Computed values

crystal	case	functional	remark	result
cleavage of the Si-O bond in the hydrogen silsesquioxane model cluster SiH2(OH)-OSiH3 by aqueous HF	3 additional explicit H₂O, etchant at 1 mol L⁻¹, associative reaction path	DLPNO-CCSD(T)/CBS//B3LYP-D4 plus ωB97M-V/SMD solvation	this method missed its lab check; the change with temperature is unreliable	log10 of the Eyring rate per bond in s⁻¹ (80 °C, 1 mol/L of etchant) 2.4
the aqueous cleavage of the Zr-O bond of Zr(OH)3-OSi(OH)3 (a cluster model of a silicate of Zr) by water	3 further explicit waters, in pure water, hydrolysis	r2SCAN-D4/SMD//B3LYP-D4	this method missed its lab check; the change with temperature is unreliable; the metal has fewer neighbors than in many solids, so may react far more easily than its film; the metal may hold too few waters; ωB97M-V's barriers on metals are below measured ones; forms with a further bridge, which can be much lower, were left out	log10 of the Eyring rate per bond in s⁻¹ (80 °C, in pure water) 5.8; log10 of the Eyring rate per bond in s⁻¹ (160 °C, in pure water) 6.9
aqueous cleavage of the Si-O bond of SiH-O at a corner of the cage Si4O6, whose other corners bear H (a cluster model of hydrogen silsesquioxane) by HF	3 additional explicit H₂O, etchant at 1 mol L⁻¹, associative reaction path	LC-ωPBE-D3(BJ)/SMD//B3LYP-D4	this method missed its lab check; the change with temperature is unreliable	log10 of the Eyring rate per bond in s⁻¹ (80 °C, 1 mol/L of etchant) 5.5
cleavage of the Si–Cl bond in SiCl3-Cl by aqueous HF	3 additional explicit H₂O, etchant at 1 mol L⁻¹, associative reaction path	ωB97M-V/C-PCM//B3LYP-D4	this method missed its lab check; the change with temperature is unreliable	log10 of the Eyring rate per bond in s⁻¹ (80 °C, 1 mol/L of etchant) 1.5